Calculated properties

* HfB2O5 (No. 14): revPBE mean atomic volume 8.8 A^3/atom